DFT results

Task: estimate the HSE06 momentum matrix elements and transition energies result for calcium in GaN.
Answer: Cn,rad 0.368 10⁻¹³ cm³/s

Task: estimate the HSE06 momentum matrix elements and transition energies result for arsenic in Al12Ga24N36.
Answer: Cn,rad 5.09 10⁻¹³ cm³/s

Q: What does HSE06 momentum matrix elements and transition energies give for Hg in Al8Ga27In1N36?
A: The Cn,rad is 0.642 10⁻¹³ cm³/s.

Task: estimate the HSE06 momentum matrix elements and transition energies result for arsenic in Ga30In6N36.
Answer: Cn,rad 3.00 10⁻¹³ cm³/s

Q: What does HSE06 momentum matrix elements and transition energies give for magnesium in Al6Ga30N36?
A: The Cn,rad is 1.50 10⁻¹³ cm³/s.

Task: estimate the HSE06 momentum matrix elements and transition energies result for Zn in Al14Ga22N36.
Answer: Cn,rad 1.18 10⁻¹³ cm³/s

Task: estimate the HSE06 momentum matrix elements and transition energies result for carbon in Al7Ga29N36.
Answer: Cn,rad 0.553 10⁻¹³ cm³/s

Task: estimate the HSE06 momentum matrix elements and transition energies result for Na–O in AlN.
Answer: Cn,rad 0.280 10⁻¹³ cm³/s